First-principles data

r2SCAN+D3(BJ) gives a germanium substitutional on phosphorus in ordered GaP₀.₂₅As₀.₇₅ (space group #115) (1 in 4) an energy of substitution of 1.6 eV.

r2SCAN predicts that a boron substitutional on zinc in chalcopyrite zinc silicon arsenide (1 in 8) has an energy of substitution of 2.5 eV.

PBEsol predicts that the (010) surface of NaLiZnSe2 (space group C2/m) (6.1 Å film) has an E_surf of 0.5 J m-2.

r2SCAN gives a (100) slab of FeIr₂Ni (space group #119) (3.6 Å film) a magnetic moment of 1.1 Bohr magnetons per atom.

r2SCAN+D3(BJ) predicts that a sheet of Hf3Ti2Se8Te2 (space group Cm) (1 layer) has a vacuum work function of 5.2 eV.

PBEsol gives a (101)-cut slab of Y₃Rh₂Sn (about 10 Å thick (on the ordered crystal's own axes)) a vacuum work function of 3.4 eV.

r2SCAN predicts that Al₃InAsSb₃ (space group #8) has a ρ of 4.550 g cm⁻³, a mean distance to the closest neighbouring atom of 2.577 Å, a lattice parameter along the a axis of 8.708 Å, a b-axis length of 8.688 Å, a c of 7.506 Å and a β angle of the conventional unit cell of 125.2 °.

rev-vdW-DF2 gives Sr₂Pb (space group #62) (remark: doubtful: it includes the strain energy of another functional's geometry) a ΔH_f of -0.6 eV/atom.

HSE06 gives a (110) slab of TaSi₂C₃ (space group #36) (9.8 Å film) a vacuum work function of 3.4 eV.

PBEsol+SOC predicts that Ti₂Co (space group #139) has an electronic density of states near the Fermi level (within about 0.2 eV) of 0.892 states/eV per atom, a maximum local spin moment of 0.277 μB and a maximum absolute m_orb over all atomic sites of 0.013 μB.

PBEsol gives Cd8S2O3SeTe2 (space group Pmm2) an average volume per atom of 23 Å³/atom.

HSE06 gives a (11-20) slab of Sr₂RhGa (space group #160) (4.3 Å film) (remark: doubtful) an electronic density of states near the Fermi level (within about 0.2 eV) of 0.593 states/eV per atom.

HSE12s+SOC predicts that a (11-20) slab of LaCu₂InO₄ (space group #164) (7.2 Å film) has a calculated energy gap of 2.1 eV.

PBEsol predicts that a (10-10) film of ScAuSn (about 8 Å thick (on the ordered crystal's own axes)) has a calculated energy gap of 0.0 eV.

r2SCAN gives the (010) surface of NaNiO2 (space group Pmmn) (4.5 Å film) (remark: doubtful: the average over energy may be far from the value at the Fermi level itself, and can even change the other way) an electronic density of states near the Fermi level (within about 0.2 eV) of 0.374 states/eV per atom.

r2SCAN+D3(BJ) predicts that an isolated sheet of InS (indium monosulfide) (space group #166) (2 layers) has a CBM effective mass of 0.23 m_0.

PET-OMAD-S (machine-learned potential) predicts that a (11-20) slab of LaPdGaAl (space group #160) (8.5 Å film) has an E_surf of 1.2 J m-2.

PBEsol gives PdAuNiSn₂ (space group #156) a ΔH_f of -0.3 eV/atom.

PBEsol gives Ti₂CrAg (space group #123) a ΔH_f of 0.0 eV/atom.

HSE06 predicts that a neutral vacant iridium site in Sc₂IrPt (space group #65) (32-atom cell, from the pure elements) (remark: doubtful: it includes the strain energy of another functional's geometry) has a formation enthalpy of 1.9 eV.

SOGGA gives a lithium substitutional on gold (11-fold site) in CoAu₂In₂ (space group #156) (1 in 12) (remark: doubtful: it includes the strain energy of another functional's geometry) an energy of substitution of 0.2 eV.

r2SCAN gives a (100) slab of In₂GaTe₃ (space group #139) (8.6 Å film) a vacuum work function of 4.7 eV.

HSE06 gives a neutral O interstitial in SnSi5C6 (space group Pmm2) (48-atom cell, from the pure elements) a formation enthalpy of 0.2 eV.

r2SCAN+SOC predicts that In substituting for Mg (10-fold site) in Mg4PtSn (space group R-3m) (3.57% In) (remark: doubtful: the k-mesh, or the interpolation on it, may be too coarse) has an electronic density of states near the Fermi level (within about 0.4 eV) of 0.363 states/eV per atom.